FeCd$_{3}$Zn$_{4}$Sn$_{8}$Sb$_{16}$ (space group I$\bar{4}$) was studied in r²SCAN+rVV10, where its density equals 5.72 g/cm³, its energy above competing phases equals 36 meV/atom and its cohesive energy equals 2.78 eV/atom.
Lu$_{8}$Bi$_{7}$TeO$_{32}$ (space group C2) was studied in r²SCANh, where its density equals 9.72 g/cm³ and its energy above competing phases equals 39 meV/atom.
Within DFT-r2SCAN, Al$_{2}$IrO$_{6}$ (space group P4$_{2}$/mnm) is found to have a density of 6.67 g/cm³, an energy above competing phases of 41 meV/atom, a cohesive energy of 5.60 eV/atom and a states at Fermi level of 0.12 per eV per atom.
Within DFT-r2SCAN, Ti$_{4}$PbC$_{3}$ (space group P6$_{3}$/mmc) is found to have a density of 7.06 g/cm³, an energy above competing phases of 9 meV/atom, a cohesive energy of 6.40 eV/atom and a states at Fermi level of 0.32 per eV per atom.
Within B3LYP, CaCu$_{7}$P$_{8}$N$_{16}$ (space group I$\bar{4}$) is found to have a density of 4.82 g/cm³ and an energy above competing phases of 178 meV/atom.
LiV$_{6}$Se$_{8}$ (space group P1) was studied in r²SCAN+rVV10, where its density equals 5.19 g/cm³, its energy above competing phases equals 152 meV/atom, its cohesive energy equals 4.46 eV/atom and its states at Fermi level equals 0.38 per eV per atom.
LiSnTe$_{2}$ (space group R$\bar{3}$m) was studied in r²SCAN+rVV10, where its density equals 5.83 g/cm³, its energy above competing phases equals 18 meV/atom, its cohesive energy equals 3.09 eV/atom and its states at Fermi level equals 0.29 per eV per atom.
Within r²SCAN+rVV10, InTa$_{2}$Se$_{4}$ (space group Imm2) is found to have a density of 7.72 g/cm³, a cohesive energy of 5.13 eV/atom and a states at Fermi level of 0.37 per eV per atom.
Hf2TiN (space group P63/mmc) was studied in DFT-r2SCAN, where its density equals 10.75 g/cm³, its energy above competing phases equals 146 meV/atom, its cohesive energy equals 6.49 eV/atom and its states at Fermi level equals 0.83 per eV per atom.
AgMgGaTe$_{3}$ (space group C222$_{1}$) was studied in r²SCAN+rVV10, where its density equals 5.18 g/cm³, its energy above competing phases equals 14 meV/atom and its cohesive energy equals 3.10 eV/atom.
Within DFT-r2SCAN, Ba$_{2}$TaNb$_{4}$O$_{9}$ (space group P4/mmm) is found to have a density of 7.54 g/cm³, an energy above competing phases of -8 meV/atom, a cohesive energy of 6.80 eV/atom and a states at Fermi level of 0.14 per eV per atom.
TaSe$_{3}$ (tantalum triselenide) (space group P2$_{1}$/m) was studied in r²SCAN+D4, where its density equals 7.85 g/cm³, its energy above competing phases equals -43 meV/atom and its states at Fermi level equals 0.15 per eV per atom.
Within r²SCAN+D4, TbHg$_{2}$ (space group P6/mmm) is found to have a density of 13.19 g/cm³, an energy above competing phases of 9 meV/atom and a states at Fermi level of 0.52 per eV per atom.
Within r²SCAN+U, Li$_{4}$Fe$_{3}$Cr$_{3}$Sb$_{2}$O$_{16}$ (space group Cm) is found to have a density of 4.90 g/cm³ and an energy above competing phases of 8 meV/atom.
WSeS (tungsten sulfide selenide) (space group P$\bar{3}$m1) was studied in r²SCAN+rVV10, where its density equals 8.43 g/cm³, its energy above competing phases equals 11 meV/atom and its cohesive energy equals 5.48 eV/atom.
BaNi$_{2}$Ge (space group Pmmn) was studied in DFT-r2SCAN, where its density equals 6.63 g/cm³, its energy above competing phases equals 19 meV/atom, its cohesive energy equals 4.20 eV/atom and its states at Fermi level equals 0.45 per eV per atom.
Within r²SCAN+rVV10, RbSn$_{3}$As$_{3}$ (space group Pnma) is found to have a density of 5.28 g/cm³, an energy above competing phases of -46 meV/atom and a cohesive energy of 3.25 eV/atom.
TaCo2Al5 (space group I4/mmm) was studied in DFT-r2SCAN, where its density equals 6.68 g/cm³, its energy above competing phases equals 25 meV/atom, its cohesive energy equals 4.85 eV/atom and its states at Fermi level equals 0.14 per eV per atom.
Within r²SCAN+U, FeTiO$_{3}$ (ferrous titanate) (space group P$\bar{1}$) is found to have a density of 4.74 g/cm³ and an energy above competing phases of -15 meV/atom. In the lab, FeTiO3 (ilmenite, R-3) shows a density of 4.79 g/cm³ (given as relative density).
Within r²SCAN+rVV10, In$_{3}$SbS$_{2}$ (space group Pmn2$_{1}$) is found to have a density of 5.97 g/cm³, an energy above competing phases of 102 meV/atom, a cohesive energy of 3.24 eV/atom and a states at Fermi level of 0.31 per eV per atom.
Within DFT-r2SCAN, TaNi$_{9}$Ge$_{2}$ (space group P4/mmm) is found to have a density of 10.42 g/cm³, an energy above competing phases of 2 meV/atom, a cohesive energy of 5.05 eV/atom and a states at Fermi level of 0.31 per eV per atom.
anhydrous cadmium sulfate (space group Cmcm, No. 63) was studied in DFT-r2SCAN, where its density equals 4.39 g/cm³, its energy above competing phases equals -92 meV/atom and its cohesive energy equals 4.10 eV/atom. When CdSO4 (Pmn21) is measured, the density is 4.691 g/cm³ (293 K).
Within DFT-r2SCAN, La$_{3}$AlGe (space group Fmmm) is found to have a density of 5.99 g/cm³, an energy above competing phases of 44 meV/atom, a cohesive energy of 4.46 eV/atom and a states at Fermi level of 0.55 per eV per atom.
Within r²SCAN+rVV10, HgGaSbTe (space group Pmm2) is found to have a density of 6.80 g/cm³, an energy above competing phases of 64 meV/atom, a cohesive energy of 2.39 eV/atom and a states at Fermi level of 0.03 per eV per atom.